DFT results

Task: estimate the r2SCAN ΔSCF on r2SCAN+rVV10 geometries result for a surface O atom (bonded to Si; accepting an H bond from N, accepting 2 H bonds from O; 0.3 Å below the adsorbate-free surface's top heavy atom) beside reacted N,N'-dimethylacetamidine (turned into C4H11N2 (with H from the slab, with no bond to the surface)) on low-cristobalite SiO2 (101) facet terminated by single silanols at 4.9/nm² (surface coverage 0.61 nm⁻²) (remark: its lab check passed, but had no case like this; other products may be lower).
Answer: core-level O 1s binding energy (from the vacuum level of the adsorbate-free surface, calibrated to one measured line) 535.50 eV, core-level O 1s binding-energy shift (relative to the substrate's own line) -2.48 eV, initial-state part of the O 1s shift (relative to the substrate's own line) -1.80 eV and final-state (screening) part of the O 1s shift (relative to the substrate's own line) -0.68 eV